Computed values

Calculations on EtSH adsorbed on fluorinated bixbyite Y2O3(111), with 3.1 bridging F per nm² (coverage 0.52 per nm², reacted: split into C2H5S (on Y) and H (on O), 1 S-H bond opened) with r²SCAN+rVV10 (remark: not checked against measurements; other products may be lower) yield a reactive adsorption energy from the gas (negative if exothermic) of -1.91 eV.
Calculations on an ordered monolayer of the phosphonic acid C4H11O3P (R-PO(OH)2 → RPO3H* + ½ H2, R = butyl) on pristine Ru(0001) (coverage 3.17 molecules nm⁻², 1 per surface cell) with r²SCAN+rVV10 on rev-vdW-DF2 geometries (remark: not checked against measurements) yield a reaction energy per molecule relative to the uncoated surface and gas-phase molecules (negative = favorable) of -2.61 eV and a work function Φ of the uncoated substrate of 5.17 eV.
With RPBE//r²SCAN+rVV10, we obtain for the reaction Al* + 3 F* + 2 H(Me2amd)(g) → Al vacancy + AlF(Me2amd)2(g) + 2 HF(g) (Me2amd = N,N'-dimethylacetamidinate) at a top Al atom (originally bonded to 3 O and 3 F) on surface-fluorinated α-Al2O3(0001), 15.3 F nm⁻² (surface unit cell of 1.37 nm²) (remark: r2SCAN+rVV10 missed its lab check on which materials etch) a ΔE_overall per atom removed of 2.98 eV.
With HSE06-D3(BJ)//r²SCAN+rVV10, we obtain for the etch step (*Si)3Si• + IF5(g) → (*Si)3SiF + IF4(g) (the dangling bond taking F from IF5) on F-terminated Si(111) with one F per top-layer Si atom (surface unit cell of 1.15 nm²) (remark: this method missed its lab check on barriers; semilocal DFT tends to lower or remove radicals' barriers) an activation energy from the adsorbed state of 0.24 eV, a saddle-point energy relative to the separated reactants of -0.15 eV, a reverse reaction barrier with the products still adsorbed of 1.63 eV and an overall activation barrier including product desorption (maximum energy increase from any state to a subsequent one) of 0.24 eV.
With HSE06, we obtain for an O atom (bonded to 1 Si at 1.59 Å and 1 Al at 1.74 Å with an angle of 117°; 5.3 Å into the amorphous Al2SiO5 from the interface at the N face (000-1) of GaN) in a stack of Al2SiO5 on GaN(0001) (remark: one small model of the interface) an IAO-derived net atomic charge q(O) in the ground state of -0.93 e.
With PBE0-D3(BJ), we obtain for gaseous [Li(OiPr)]2 a d(Li-O), centre to ligand of 1.773 Å, a partial charge on the central Li from IAO population analysis of 0.87 e, a q(Li) of the central atom from Bader analysis of 0.90 e and a distance between the two central atoms of 2.243 Å.
With r²SCAN, we obtain for an extra Ag atom in amorphous W2N (relaxed from the largest voids, mean over sites) (remark: this method missed its lab check; a learned potential made the glass; other atoms move most in some hops; the glass settled further at some sites; single hops understate the barrier to diffusion) a min Em (single hop) of 1.85 eV and an E_sol(TS) of the lowest-barrier hop, ref. bulk Ag of 3.28 eV.
Calculations on a free-standing 0.85 nm diameter [111] nanowire of Cu (Fm-3m) (31 atoms per repeat, 300 K, current along the wire) with r²SCAN (remark: not checked against measurements) yield a ballistic Landauer conductance of 8.29 G₀, an area-normalized ballistic conductance of 1.12 ×10¹⁵ S/m², a ballistic conductance per unit area relative to bulk of 1.00 and a σ/σ_bulk (same constant τ) of 0.582.
With HSE06-D3(BJ)//r²SCAN+rVV10, we obtain for the reaction [C6H5S]* + HfCp(NMe2)3 → NMe2* + [C6H5S]Hf(C5H5)(NMe2)2 (HfCp(NMe2)3 = (cyclopentadienyl)tris(dimethylamido)hafnium) at a full inhibitor layer of benzenethiol (bound by PhSH + NH2* → C6H5S* + NH3; 3.4 per nm²), less one molecule per cell, on amorphous Si3N4 with 4.3 NH2 and 4.3 NH per nm² (1.16 nm² cell) (remark: not checked against measurements; from a constrained structure, not a true saddle; its edge-sharing tetrahedra may be unusually reactive; one patch of a glass that a learned potential made; the slab has a lower form) a ΔE‡ relative to the separated reactants of 3.18 eV and an activation barrier from the adsorbed state of 4.09 eV.
Calculations on gaseous CH3CCl3 (name: 1,1,1-trichloroethane) with r²SCAN-D4//ωB97X-D3(BJ) (remark: not checked against measurements) yield an adiabatic ionization energy (AIE) with the cation as a loose complex of fragments of 10.45 eV, an adiabatic electron affinity for forming the anion as weakly bound fragments of 1.09 eV and a vertical electron detachment energy of the weakly bound anionic fragment complex of 3.53 eV.
Calculations on an O atom (bonded to 2 In and 1 Ga; 3.90 Å from the defect) at interstitial H (charge -1; as H on metal; nearest metals Zn at 1.7 Å, In at 1.9 Å, Zn at 3.0 Å, Ga at 3.3 Å and Ga at 3.5 Å) in amorphous InGaZnO4 with a low mass density of 5.53 g cm⁻³ with LAK on r²SCAN geometries (remark: such values missed their lab check; a learned potential made the glass; usually not the lowest form at this charge) yield an electric quadrupole coupling constant C_Q of the O-17 nucleus of 4.63 MHz.
Calculations on a Si atom (in C4H13N2Si; bonded to H and 2 N, and to N of the surface) of reacted SiH(NMe2)3 (split into C4H13N2Si (on Al and N) and C2H6N (on Al)) on clean AlN(10-10) (at a coverage of 1.08/nm²) with r²SCAN+rVV10 (remark: other products may be lower) yield a Si–H bond length of 1.47 Å, a d_min(Si–N) of 1.72 Å, a largest bond length d(Si–N) of 1.93 Å, an adsorbate–surface Si–N bond length of 1.75 Å and a height above the topmost non-hydrogen atom of the adsorbate-free surface of 1.8 Å.
Calculations on the reaction Si-O + NH3 → Si-NH2 + H-O of one molecule with one Si-O bond in non-crystalline Si2N2O (attack on Si bonded to 3 O and 1 N, cleaving one 1.63 Å bond to O that bridges 2 Si at 122°, site chosen for low TS energy) with r²SCAN+rVV10 (remark: not checked against measurements; a learned potential made the glass) yield an energy of the unreacted molecule adjacent to the bond vs. the isolated molecule and guest-free glass of -1.04 eV.
With RPBE//rev-vdW-DF2, we obtain for the reaction cyclo[C(CH2CH3)(SiH2)CHCHCHCH]* → (EtCp)* + SiH2* on Si-terminated CoSi2(111) (remark: not checked against measurements) a reaction energy with each species adsorbed separately of -0.41 eV.
Calculations on the etch step (*O)SiF3 + MeOH(g) → *OH + SiF3(OCH3)(g) (MeOH breaking the last Si-O back bond; once the site has reacted with 2 HF) on α-cristobalite SiO2(101) with 4.9 single silanols per nm² (1.63 nm² cell) with r²SCAN+rVV10 (remark: the saddle covers only a later part of the step; charges from the smooth valence density) yield a Bader charge of the reacting Si atom at the transition state of 3.29 e and a Bader charge of the reacting H atom at the transition state of 0.65 e.
Calculations on RuTiGe (Ima2, No. 46) (r2SCAN-optimized geometry with lattice parameters c < a < b) with r²SCAN+SOC yield a resistivity–mean free path product for transport along a, constant-λ approximation of 24.1 ×10⁻¹⁶ Ω m², a ρ₀λ product along b (constant mean free path approximation) of 84.1 ×10⁻¹⁶ Ω m², a resistivity–mean free path product for transport along c, constant-λ approximation of 58.9 ×10⁻¹⁶ Ω m² and a constant-mean-free-path ρλ (harmonic mean over the three principal axes) of 42.6 ×10⁻¹⁶ Ω m².